Simulation summary

According to PBEsol, InGa3P4 in No. 160 ((0001) plane strained biaxially by +3%) (remark: doubtful) has a static dielectric constant of 14.5.